Relaxed structures from a DFT study of Tl substituting for Au at the Σ9 (221)[1-10] symmetric tilt grain boundary in fcc Au; one Tl atom per 0.51 nm² of boundary, pulled along its normal at 0 K with the lateral lattice held, 76-site bicrystal 5.8 Å across at its narrowest with boundaries 13 Å apart

They can include metastable forms, forms that only their symmetry keeps from distorting, and reference structures, such as a clean host or a free molecule. Many lattices were held, and may come from another functional. Learned potentials proposed many of the starting structures, and made any amorphous part.

A periodic cell (74 Au and 2 Tl atoms), relaxed in PBEsol with the lattice held, which leaves a tensile stress of 9.9 GPa along z:
76
Lattice="5.7728 0 0 2.8864 8.6592 0 0 0 28.9252" pbc="T T T"
Au 2.149 1.827 0.603
Au 5.113 1.824 0.611
Tl 3.637 4.298 1.034
Au 6.526 4.36 1.566
Au 5.082 6.86 1.984
Au 7.965 6.856 1.988
Au 0.748 0.528 2.805
Au 3.635 0.581 2.792
Au 5.08 2.936 3.648
Au 2.183 2.939 3.651
Au 3.619 5.418 4.274
Au 6.504 5.433 4.289
Au 5.054 7.834 4.991
Au 7.952 7.834 4.99
Au 0.728 1.563 5.843
Au 3.612 1.578 5.793
Au 2.172 4.066 6.458
Au 5.039 4.067 6.456
Au 6.489 6.479 7.18
Au 3.603 6.502 7.268
Au 2.166 0.254 7.993
Au 5.033 0.256 7.99
Au 6.477 2.76 8.606
Au 3.593 2.745 8.656
Au 2.139 5.147 9.458
Au 5.037 5.148 9.457
Au 3.587 7.549 10.16
Au 6.473 7.564 10.174
Au 2.126 1.387 10.8
Au 5.023 1.386 10.796
Au 6.456 3.798 11.644
Au 3.57 3.744 11.656
Au 2.125 6.127 12.462
Au 5.008 6.125 12.465
Au 3.566 8.624 12.881
Tl 3.568 0.027 13.416
Au 2.091 2.5 13.837
Au 5.055 2.499 13.846
Au 3.569 6.602 14.988
Au 6.453 6.434 15.139
Au 2.139 4.21 16.056
Au 4.981 4.21 16.06
Au 0.676 1.767 16.412
Au 3.562 1.769 16.456
Au 5.004 8.061 17.166
Au 7.904 8.06 17.166
Au 3.573 5.703 18.097
Au 6.461 5.695 18.102
Au 2.147 3.218 18.847
Au 5.034 3.219 18.848
Au 0.706 0.778 19.398
Au 3.592 0.779 19.407
Au 5.033 7.044 20.233
Au 7.922 7.047 20.232
Au 3.597 4.597 21.001
Au 6.485 4.6 20.996
Au 2.153 2.161 21.687
Au 5.043 2.163 21.688
Au 3.6 8.384 22.379
Au 6.488 8.386 22.373
Au 2.163 5.938 23.142
Au 5.052 5.939 23.141
Au 3.609 3.547 23.969
Au 6.496 3.549 23.979
Au 2.167 1.106 24.527
Au 5.054 1.108 24.528
Au 3.627 7.29 25.273
Au 6.514 7.281 25.278
Au 2.185 4.925 26.211
Au 5.084 4.924 26.21
Au 3.641 2.557 26.921
Au 6.527 2.557 26.96
Au 2.222 0.115 27.315
Au 5.063 0.115 27.318
Au 3.636 6.551 28.237
Au 6.519 6.383 28.387

A periodic cell (74 Au and 2 Tl atoms), relaxed in PBEsol with the lattice held, which leaves a tensile stress of 10.6 GPa along z:
76
Lattice="5.7728 0 0 2.8864 8.6592 0 0 0 29.3233" pbc="T T T"
Au 2.144 1.704 0.556
Au 5.108 1.706 0.566
Tl 3.625 4.174 1.093
Au 6.514 4.248 1.644
Au 5.07 6.775 2.009
Au 7.954 6.769 2.017
Au 0.738 0.466 2.813
Au 3.625 0.52 2.799
Au 2.174 2.863 3.747
Au 5.071 2.861 3.746
Au 3.605 5.375 4.327
Au 6.491 5.391 4.345
Au 5.04 7.802 5.044
Au 7.94 7.804 5.042
Au 0.718 1.521 5.949
Au 3.602 1.537 5.895
Au 2.161 4.063 6.535
Au 5.026 4.065 6.534
Au 6.479 6.48 7.272
Au 3.592 6.499 7.374
Au 2.16 0.255 8.116
Au 5.024 0.256 8.113
Au 6.468 2.797 8.7
Au 3.584 2.781 8.756
Au 2.13 5.178 9.604
Au 5.03 5.178 9.603
Au 3.58 7.589 10.304
Au 6.466 7.605 10.322
Au 2.117 1.461 10.906
Au 5.016 1.459 10.905
Au 3.562 3.804 11.846
Au 6.448 3.859 11.833
Au 2.117 6.216 12.627
Au 5.002 6.209 12.64
Au 0.674 0.075 13.009
Tl 3.562 0.151 13.556
Au 2.081 2.619 14.079
Au 5.045 2.619 14.09
Au 3.557 6.728 15.156
Au 6.443 6.582 15.345
Au 2.131 4.359 16.29
Au 4.971 4.362 16.294
Au 0.668 1.908 16.664
Au 3.556 1.908 16.709
Au 4.994 8.175 17.391
Au 7.897 8.172 17.39
Au 3.564 5.812 18.364
Au 6.452 5.807 18.359
Au 2.142 3.284 19.08
Au 5.03 3.286 19.082
Au 0.7 0.832 19.667
Au 3.587 0.835 19.679
Au 5.029 7.094 20.532
Au 7.916 7.095 20.531
Au 3.595 4.607 21.261
Au 6.482 4.609 21.255
Au 2.152 2.165 21.984
Au 5.041 2.166 21.987
Au 3.598 8.379 22.713
Au 6.485 8.381 22.706
Au 2.163 5.893 23.435
Au 5.05 5.894 23.435
Au 3.607 3.495 24.292
Au 6.494 3.497 24.303
Au 2.163 1.042 24.888
Au 5.052 1.044 24.888
Au 3.626 7.18 25.609
Au 6.514 7.176 25.602
Au 2.182 4.814 26.583
Au 5.086 4.813 26.582
Au 3.638 2.417 27.255
Au 6.526 2.418 27.309
Au 5.109 8.622 27.674
Au 7.948 8.625 27.678
Au 3.635 6.403 28.625
Au 6.519 6.255 28.815

A periodic cell (74 Au and 2 Tl atoms), relaxed in PBEsol with the lattice held, which leaves a tensile stress of 10.9 GPa along z:
76
Lattice="5.7728 0 0 2.8864 8.6592 0 0 0 29.5223" pbc="T T T"
Au 2.13 1.658 0.542
Au 5.093 1.66 0.552
Tl 3.611 4.132 1.103
Au 6.501 4.222 1.683
Au 7.943 6.738 2.049
Au 5.056 6.752 2.014
Au 0.726 0.449 2.821
Au 3.611 0.503 2.809
Au 2.159 2.841 3.787
Au 5.057 2.838 3.785
Au 3.597 5.36 4.358
Au 6.481 5.376 4.382
Au 5.03 7.792 5.07
Au 7.932 7.793 5.068
Au 3.593 1.525 5.938
Au 0.708 1.509 5.997
Au 2.155 4.059 6.581
Au 5.017 4.062 6.576
Au 6.474 6.481 7.314
Au 3.587 6.497 7.427
Au 2.156 0.255 8.17
Au 5.018 0.257 8.167
Au 3.58 2.792 8.809
Au 6.463 2.808 8.751
Au 2.127 5.185 9.673
Au 5.028 5.187 9.675
Au 3.577 7.602 10.364
Au 6.464 7.616 10.387
Au 2.114 1.478 10.961
Au 5.012 1.477 10.962
Au 3.561 3.815 11.936
Au 6.449 3.87 11.922
Au 2.119 6.237 12.705
Au 5.005 6.228 12.715
Au 0.675 0.095 13.066
Tl 3.563 0.188 13.641
Au 2.083 2.659 14.193
Au 5.046 2.66 14.202
Au 3.562 6.756 15.236
Au 6.447 6.628 15.453
Au 2.135 4.404 16.409
Au 4.976 4.407 16.412
Au 0.672 1.948 16.777
Au 3.559 1.95 16.831
Au 4.996 8.209 17.503
Au 7.902 8.208 17.502
Au 3.569 5.845 18.494
Au 6.457 5.844 18.486
Au 2.147 3.313 19.206
Au 5.036 3.314 19.206
Au 0.704 0.854 19.796
Au 3.591 0.858 19.811
Au 5.033 7.112 20.673
Au 7.92 7.114 20.672
Au 3.6 4.615 21.4
Au 6.486 4.615 21.393
Au 2.155 2.165 22.13
Au 5.046 2.164 22.133
Au 3.601 8.372 22.869
Au 6.488 8.374 22.862
Au 2.166 5.873 23.591
Au 5.053 5.875 23.591
Au 3.607 3.468 24.451
Au 6.494 3.472 24.468
Au 2.164 1.012 25.057
Au 5.052 1.013 25.058
Au 3.628 7.141 25.778
Au 6.516 7.138 25.77
Au 2.186 4.774 26.761
Au 5.092 4.772 26.759
Au 3.641 2.372 27.436
Au 6.528 2.372 27.483
Au 5.109 8.575 27.852
Au 7.949 8.576 27.857
Au 3.639 6.35 28.809
Au 6.524 6.222 29.029

A periodic cell (74 Au and 2 Tl atoms), relaxed in RPBE with the lattice held, which leaves a compressive stress of 0.9 GPa along z:
76
Lattice="5.9373 0 0 2.9687 8.906 0 0 0 27.293" pbc="T T T"
Au 2.191 2.184 0.664
Au 5.25 2.178 0.666
Tl 3.726 4.68 0.908
Au 6.696 4.724 1.295
Au 5.212 7.263 1.891
Au 8.163 7.269 1.884
Au 3.721 0.759 2.644
Au 0.753 0.697 2.672
Au 2.227 3.217 3.394
Au 5.213 3.216 3.394
Au 3.716 5.698 4.019
Au 6.685 5.713 4.022
Au 5.199 8.153 4.73
Au 8.166 8.153 4.727
Au 3.71 1.719 5.45
Au 0.743 1.703 5.475
Au 2.228 4.221 6.123
Au 5.184 4.221 6.123
Au 3.708 6.685 6.845
Au 6.676 6.669 6.803
Au 2.23 0.227 7.525
Au 5.186 0.227 7.524
Au 3.704 2.728 8.198
Au 6.672 2.745 8.173
Au 2.218 5.201 8.919
Au 5.185 5.201 8.918
Au 3.698 7.641 9.625
Au 6.668 7.655 9.629
Au 2.203 1.232 10.254
Au 5.188 1.231 10.253
Au 3.695 3.689 11.004
Au 6.664 3.752 10.976
Au 2.221 6.086 11.763
Au 5.172 6.091 11.756
Au 3.69 8.631 12.353
Tl 6.659 8.674 12.739
Au 2.167 2.27 12.981
Au 5.225 2.264 12.984
Au 3.698 6.51 14.235
Au 6.661 6.323 14.285
Au 2.231 4.076 15.067
Au 5.144 4.073 15.066
Au 0.723 1.569 15.465
Au 3.692 1.598 15.501
Au 5.188 8.099 16.183
Au 8.141 8.098 16.185
Au 6.666 5.637 17.087
Au 3.698 5.666 17.056
Au 2.217 3.138 17.761
Au 5.19 3.137 17.762
Au 0.737 0.679 18.297
Au 3.705 0.684 18.319
Au 5.189 7.162 19.077
Au 8.159 7.16 19.078
Au 3.706 4.686 19.819
Au 6.675 4.682 19.833
Au 2.221 2.223 20.469
Au 5.193 2.225 20.471
Au 3.708 8.67 21.106
Au 6.677 8.667 21.121
Au 2.224 6.192 21.862
Au 5.195 6.191 21.862
Au 3.709 3.762 22.621
Au 6.678 3.768 22.642
Au 2.225 1.31 23.178
Au 5.197 1.309 23.178
Au 3.719 7.716 23.853
Au 6.686 7.688 23.884
Au 2.243 5.256 24.755
Au 5.196 5.255 24.757
Au 3.723 2.851 25.44
Au 6.691 2.879 25.475
Au 2.27 0.375 25.874
Au 5.183 0.372 25.873
Au 6.685 6.845 26.705
Au 3.722 7.03 26.654

A periodic cell (74 Au and 2 Tl atoms), relaxed in RPBE with the lattice held, which leaves a tensile stress of 2.4 GPa along z:
76
Lattice="5.9373 0 0 2.9687 8.906 0 0 0 28.1118" pbc="T T T"
Au 2.198 2.137 0.672
Au 5.261 2.128 0.676
Tl 3.738 4.663 0.905
Au 6.707 4.723 1.42
Au 8.178 7.257 1.943
Au 5.219 7.249 1.955
Au 3.731 0.758 2.74
Au 0.762 0.69 2.771
Au 2.235 3.198 3.503
Au 5.22 3.196 3.501
Au 3.719 5.683 4.166
Au 6.688 5.701 4.173
Au 5.2 8.143 4.873
Au 8.17 8.143 4.871
Au 3.71 1.712 5.614
Au 0.743 1.689 5.652
Au 2.231 4.208 6.307
Au 5.182 4.209 6.308
Au 6.674 6.665 6.998
Au 3.705 6.686 7.06
Au 2.228 0.237 7.748
Au 5.179 0.238 7.747
Au 3.7 2.734 8.441
Au 6.667 2.756 8.403
Au 2.209 5.209 9.186
Au 5.18 5.208 9.184
Au 3.691 7.65 9.882
Au 6.66 7.669 9.89
Au 2.192 1.249 10.555
Au 5.178 1.248 10.551
Au 3.681 3.687 11.316
Au 6.65 3.753 11.286
Au 2.202 6.091 12.116
Au 5.161 6.101 12.104
Au 3.673 8.628 12.634
Tl 6.644 8.689 13.14
Au 2.151 2.317 13.382
Au 5.214 2.309 13.385
Au 3.687 6.529 14.632
Au 6.648 6.311 14.715
Au 2.217 4.065 15.572
Au 5.129 4.062 15.571
Au 0.71 1.567 15.921
Au 3.678 1.59 15.975
Au 5.173 8.095 16.68
Au 8.136 8.094 16.684
Au 3.689 5.678 17.566
Au 6.656 5.653 17.598
Au 2.213 3.168 18.336
Au 5.182 3.166 18.335
Au 0.731 0.692 18.84
Au 3.7 0.694 18.862
Au 5.182 7.164 19.648
Au 8.157 7.163 19.648
Au 3.703 4.701 20.438
Au 6.672 4.698 20.442
Au 2.22 2.224 21.082
Au 5.192 2.225 21.084
Au 3.708 8.657 21.726
Au 6.677 8.653 21.73
Au 2.224 6.192 22.521
Au 5.198 6.192 22.52
Au 3.712 3.756 23.305
Au 6.68 3.757 23.327
Au 2.231 1.283 23.83
Au 5.199 1.282 23.831
Au 3.725 7.701 24.57
Au 6.691 7.677 24.604
Au 2.245 5.262 25.485
Au 5.208 5.261 25.488
Au 3.734 2.859 26.188
Au 6.702 2.885 26.252
Au 2.281 0.389 26.594
Au 5.195 0.387 26.594
Au 6.696 6.828 27.536
Au 3.733 7.048 27.456

A periodic cell (74 Au and 2 Tl atoms), relaxed in RPBE with the lattice held, which leaves a tensile stress of 2.6 GPa along z:
76
Lattice="5.9373 0 0 2.9687 8.906 0 0 0 28.9306" pbc="T T T"
Tl 3.452 5.168 0.016
Au 3.789 8.364 0.392
Au 5.211 2.084 0.828
Au 2.311 2.152 0.818
Au 6.64 4.647 1.429
Au 5.281 7.036 2.323
Au 8.154 7.069 2.324
Au 3.728 0.729 2.921
Au 0.762 0.651 3.027
Au 2.232 3.178 3.574
Au 5.187 3.179 3.576
Au 3.722 5.594 4.383
Au 6.697 5.59 4.371
Au 5.217 8.119 5.106
Au 8.154 8.129 5.128
Au 0.744 1.694 5.812
Au 3.711 1.718 5.796
Au 2.229 4.17 6.49
Au 5.189 4.174 6.498
Au 6.674 6.649 7.211
Au 3.709 6.703 7.246
Au 2.225 0.272 7.959
Au 5.186 0.275 7.966
Au 6.67 2.752 8.644
Au 3.703 2.726 8.661
Au 2.23 5.222 9.326
Au 5.167 5.233 9.351
Au 3.686 7.761 10.087
Au 6.66 7.759 10.074
Au 2.227 1.268 10.881
Au 5.181 1.267 10.884
Au 6.653 3.793 11.428
Au 3.686 3.716 11.537
Au 2.226 6.279 12.13
Au 5.101 6.311 12.136
Au 3.746 8.703 13.022
Au 5.103 2.292 13.644
Au 2.204 2.364 13.63
Au 6.594 4.982 14.066
Tl 6.946 8.179 14.445
Au 4.275 6.646 15.022
Au 0.737 1.11 15.768
Au 5.061 3.897 16.099
Au 2.076 3.798 16.15
Au 3.678 1.531 16.736
Au 5.141 8.091 17.395
Au 8.167 8.118 17.415
Au 3.65 5.65 17.904
Au 6.64 5.636 18.045
Au 5.169 3.218 18.919
Au 2.204 3.236 18.953
Au 3.683 0.723 19.536
Au 0.728 0.761 19.546
Au 5.17 7.13 20.214
Au 8.167 7.123 20.211
Au 6.662 4.732 21.038
Au 3.699 4.735 21.061
Au 2.231 2.225 21.708
Au 5.184 2.219 21.687
Au 6.685 8.613 22.334
Au 3.721 8.616 22.357
Au 2.216 6.225 23.184
Au 5.213 6.217 23.182
Au 3.732 3.722 23.86
Au 6.688 3.684 23.852
Au 5.21 1.209 24.441
Au 2.245 1.226 24.472
Au 3.742 7.712 25.348
Au 6.731 7.701 25.488
Au 2.218 5.236 25.983
Au 5.244 5.262 26.008
Au 3.739 2.916 26.658
Au 5.332 0.641 27.244
Au 2.348 0.553 27.291
Au 6.687 3.32 27.611
Au 6.128 6.723 28.373

A periodic cell (74 Au and 2 Tl atoms), relaxed in RPBE with the lattice held, which leaves a tensile stress of 3.0 GPa along z:
76
Lattice="5.9373 0 0 2.9687 8.906 0 0 0 29.7494" pbc="T T T"
Au 3.836 8.418 0.423
Au 2.115 2.163 0.895
Au 4.989 1.791 0.993
Au 6.652 4.604 1.77
Au 5.207 7.009 2.458
Au 8.164 7.097 2.468
Au 3.619 0.664 3.149
Au 0.686 0.63 3.179
Au 2.191 3.127 3.769
Au 5.126 3.12 3.776
Au 6.664 5.594 4.543
Au 3.687 5.563 4.56
Au 5.172 8.095 5.282
Au 8.133 8.1 5.329
Au 0.725 1.677 6.012
Au 3.685 1.709 6.003
Au 2.217 4.177 6.692
Au 5.182 4.176 6.689
Au 6.664 6.655 7.408
Au 3.714 6.704 7.455
Au 2.227 0.28 8.171
Au 5.192 0.279 8.169
Au 6.685 2.781 8.847
Au 3.724 2.747 8.858
Au 2.244 5.26 9.536
Au 5.206 5.266 9.582
Au 3.713 7.766 10.318
Au 6.69 7.799 10.303
Au 2.282 1.334 11.084
Au 5.217 1.33 11.089
Au 3.791 3.79 11.716
Au 6.724 3.823 11.686
Au 2.213 6.262 12.394
Au 5.171 6.348 12.403
Au 3.72 8.757 13.089
Au 2.423 2.665 13.872
Au 5.295 2.291 13.966
Au 6.539 4.939 14.446
Au 4.808 7.036 15.193
Tl 7.639 7.94 15.239
Au 1.35 0.888 15.749
Au 4.954 3.739 16.494
Au 1.952 3.643 16.595
Au 3.547 1.445 17.49
Au 4.937 7.941 17.92
Au 7.958 7.975 18.209
Au 3.515 5.495 18.457
Au 6.483 5.467 18.497
Au 5.078 3.094 19.407
Au 2.089 3.149 19.487
Au 0.672 0.666 20.14
Au 3.62 0.676 20.258
Au 5.142 7.093 20.782
Au 8.133 7.094 20.923
Au 3.686 4.685 21.573
Au 6.611 4.693 21.551
Au 2.21 2.224 22.319
Au 5.21 2.217 22.297
Au 6.702 8.662 23.043
Au 3.777 8.654 23.065
Au 2.255 6.253 23.693
Au 5.247 6.255 23.831
Au 3.798 3.766 24.359
Au 6.745 3.774 24.474
Au 5.326 1.292 25.129
Au 2.337 1.345 25.209
Au 3.896 7.881 26.121
Au 6.867 7.854 26.163
Au 2.419 5.372 26.408
Au 5.44 5.408 26.689
Au 3.86 2.994 27.125
Au 5.465 0.807 28.022
Au 2.465 0.694 28.126
Au 6.055 3.569 28.863
Tl 2.76 5.394 29.386
Au 5.581 6.339 29.408

A periodic cell (74 Au and 2 Tl atoms), relaxed in RPBE with the lattice held, which leaves a tensile stress of 3.6 GPa along z:
76
Lattice="5.9373 0 0 2.9687 8.906 0 0 0 30.5682" pbc="T T T"
Au 3.894 8.276 0.273
Au 4.086 0.445 0.537
Au 1.757 1.988 1.224
Au 6.448 4.48 1.91
Au 5.131 7.025 2.476
Au 8.086 7.235 2.464
Au 3.585 0.732 3.321
Au 0.621 0.64 3.457
Au 2.139 3.168 3.941
Au 5.095 3.128 4.123
Au 3.629 5.627 4.605
Au 6.623 5.651 4.598
Au 5.136 8.049 5.484
Au 8.098 8.094 5.487
Au 3.648 1.685 6.213
Au 0.691 1.655 6.28
Au 2.211 4.217 6.803
Au 5.163 4.235 6.895
Au 6.688 6.668 7.594
Au 3.69 6.694 7.676
Au 2.246 0.223 8.37
Au 5.198 0.241 8.463
Au 6.717 2.803 8.988
Au 3.762 2.772 9.053
Au 2.28 5.266 9.781
Au 5.243 5.311 9.785
Au 3.756 7.711 10.665
Au 6.75 7.737 10.659
Au 2.313 1.328 11.143
Au 5.271 1.289 11.325
Au 6.79 3.815 11.816
Au 3.825 3.722 11.945
Au 2.294 6.128 12.801
Au 5.249 6.338 12.786
Au 3.925 8.877 13.355
Au 5.65 2.464 14.047
Au 3.313 3.995 14.726
Au 6.487 5.084 14.988
Au 5.267 7.621 15.537
Au 1.901 1.518 15.617
Tl 8.223 7.703 15.818
Au 4.935 3.955 17.141
Au 1.936 3.912 17.243
Au 3.475 1.551 17.98
Au 5.017 8.03 18.439
Au 8 8.11 18.751
Au 3.539 5.649 19.203
Au 6.496 5.565 19.166
Au 5.073 3.164 19.998
Au 2.096 3.223 20.094
Au 0.68 0.729 20.712
Au 3.623 0.751 20.781
Au 5.147 7.145 21.374
Au 8.122 7.13 21.496
Au 3.69 4.709 22.242
Au 6.615 4.72 22.203
Au 2.205 2.218 22.926
Au 5.202 2.23 22.906
Au 3.76 8.633 23.627
Au 6.685 8.644 23.587
Au 2.253 6.222 24.333
Au 5.228 6.208 24.455
Au 3.785 3.697 25.052
Au 6.728 3.718 25.119
Au 5.31 1.225 25.738
Au 2.334 1.283 25.831
Au 6.836 7.703 26.624
Au 3.877 7.789 26.663
Au 2.377 5.244 27.081
Au 5.36 5.325 27.393
Au 3.934 2.897 27.854
Au 5.471 0.537 28.59
Au 2.473 0.489 28.683
Tl 2.151 5.659 30.014
Au 5.505 2.926 30.221
Au 5.107 5.731 30.296

A periodic cell (74 Au and 2 Tl atoms), relaxed in RPBE with the lattice held, which leaves a tensile stress of 4.5 GPa along z:
76
Lattice="5.9373 0 0 2.9687 8.906 0 0 0 31.387" pbc="T T T"
Au 3.975 8.19 0.127
Au 3.87 0.259 0.502
Au 1.561 1.829 1.394
Au 6.135 4.285 1.95
Au 5.255 7.037 2.359
Au 8.209 7.439 2.451
Au 3.488 0.721 3.416
Au 0.552 0.746 3.798
Au 2.063 3.236 3.975
Au 4.969 3.171 4.34
Au 3.582 5.733 4.513
Au 6.549 5.691 4.563
Au 8.021 8.046 5.631
Au 5.092 8.039 5.689
Au 3.544 1.702 6.383
Au 0.556 1.594 6.571
Au 2.179 4.302 6.768
Au 5.12 4.227 7.094
Au 6.694 6.66 7.785
Au 3.687 6.694 7.882
Au 2.292 0.22 8.574
Au 5.234 0.144 8.903
Au 6.857 2.852 9.098
Au 3.87 2.744 9.288
Au 2.36 5.308 10.036
Au 5.288 5.315 9.977
Au 3.832 7.66 11.11
Au 6.799 7.618 11.159
Au 2.444 1.276 11.328
Au 5.35 1.212 11.695
Au 6.861 3.703 11.87
Au 3.925 3.728 12.256
Au 2.171 5.913 13.222
Au 5.126 6.316 13.317
Au 1.28 0.164 13.721
Au 5.852 2.621 14.274
Au 3.541 4.189 15.172
Au 6.403 5.163 15.549
Au 2.054 1.759 15.985
Au 5.343 7.858 16.048
Tl 8.332 7.55 16.36
Au 1.982 4.016 17.722
Au 4.93 4.032 17.75
Au 3.44 1.594 18.509
Au 5.032 8.065 19.026
Au 8.002 8.156 19.329
Au 6.52 5.589 19.729
Au 3.546 5.7 19.824
Au 2.095 3.25 20.641
Au 5.067 3.207 20.594
Au 0.67 0.762 21.32
Au 3.61 0.788 21.348
Au 5.155 7.161 21.977
Au 8.127 7.149 22.1
Au 6.626 4.72 22.802
Au 3.694 4.715 22.874
Au 2.208 2.217 23.536
Au 5.198 2.228 23.529
Au 6.681 8.634 24.189
Au 3.748 8.63 24.261
Au 2.248 6.201 24.964
Au 5.219 6.188 25.084
Au 3.796 3.658 25.715
Au 6.737 3.683 25.746
Au 5.314 1.194 26.423
Au 2.342 1.237 26.469
Au 6.83 7.65 27.239
Au 3.858 7.762 27.335
Au 2.377 5.197 27.737
Au 5.347 5.285 28.036
Au 3.969 2.851 28.552
Au 2.479 0.414 29.312
Au 5.428 0.43 29.342
Tl 2.047 5.798 30.705
Au 5.036 5.497 31.012
Au 5.356 2.689 31.075
